Calculated properties

Crystal & Space group & Theory & Remark & E$_{mix}$ (ref. Ba$_2$BiTaO$_6$ and Sr$_2$BiTaO$_6$, both C2/m) [meV atom⁻¹] \\
\hline
BaSrBiTaO$_6$ & Cm, no. 8 & HSE06 hybrid DFT & doubtful: it includes the strain energy of another functional's geometry & 4.650 \\